First-principles data

Task: estimate the GGA-PBEsol result for Cd2YBiO6 (R3).
Answer: incompressibility 140 GPa

Q: What does GGA-PBEsol give for LaY₂LuO₆ (No. 156)?
A: The incompressibility is 145 GPa.

Q: What does GGA-PBEsol give for Pd₂AgZn (No. 123)?
A: The incompressibility is 159 GPa.

Q: What does MACE-MPA-0 (machine-learned potential) give for CuGa₃P₂S₂ (No. 115)?
A: The incompressibility is 73 GPa.

Q: What does PET-MAD-S 1.6 (machine-learned potential) give for BeHg₂Te₃ (No. 156)?
A: The incompressibility is 43 GPa.

Task: estimate the GGA-PBEsol result for Cs2AgAs (Cmcm).
Answer: incompressibility 18 GPa

Task: estimate the HSE result for RuGe₂ (No. 140).
Answer: incompressibility 180 GPa

Q: What does PET-MAD-S 1.6 (machine-learned potential) give for TaVMoRu (No. 99)?
A: The incompressibility is 198 GPa.

Task: estimate the GGA-PBEsol result for BaMg₂AgZn (No. 107).
Answer: incompressibility 38 GPa

Q: What does PET-MAD-S 1.6 (machine-learned potential) give for Ti₃Zr₃Au₂ (No. 155)?
A: The incompressibility is 119 GPa.

Task: estimate the MACE-MPA-0+D3(BJ) (machine-learned potential) result for InGa3Sb2As2 (Pm).
Answer: incompressibility 54 GPa

Q: What does GGA-PBEsol give for Au₂CdI₄ (No. 111)?
A: The incompressibility is 18 GPa.

Q: What does r²SCAN give for RbNa₂YCl₆ (No. 146)?
A: The incompressibility is 18 GPa.

Q: What does HSE give for LaScSe₂ (No. 123)?
A: The incompressibility is 78 GPa.

Q: What does MACE-MPA-0 (machine-learned potential) give for CsSbTeO₆ (No. 149)?
A: The incompressibility is 44 GPa.

Q: What does PET-MAD-S 1.6 (machine-learned potential) give for Zr₆RuAlC₄ (No. 187)?
A: The incompressibility is 157 GPa.

Q: What does GGA-PBEsol give for MgGdCu₂ (No. 225)?
A: The incompressibility is 75 GPa.

Q: What does GAM give for Ta₃Mg (No. 123)?
A: The incompressibility is 141 GPa.

Task: estimate the GGA-PBEsol result for HfZn₂Si (No. 123).
Answer: incompressibility 125 GPa

Q: What does PET-OMat-S (machine-learned potential) give for Cu₂MnGeS₄ (No. 82)?
A: The incompressibility is 72 GPa.

Task: estimate the GGA-PBEsol result for MgSr₂Zn (No. 123).
Answer: incompressibility 24 GPa

Task: estimate the GGA-PBEsol result for K3P (P63/mmc).
Answer: incompressibility 15 GPa

Task: estimate the GGA-PBEsol result for MoAlO₄ (No. 65).
Answer: incompressibility 244 GPa

Task: estimate the MACE-MPA-0 (machine-learned potential) result for V₂Nb₂CN₃ (No. 38).
Answer: incompressibility 326 GPa